First-principles data

## Ba3In2(PO4)4 (P21/c, #14)
r2SCAN meta-GGA results
band center of the strongest IR absorption: 1012 cm^-1
highest infrared intensity among the vibrational modes: 3283 km/mol
sum of infrared (IR) band intensities: 16764 km/mol
highest LO frequency of the IR-active modes: 1131 cm^-1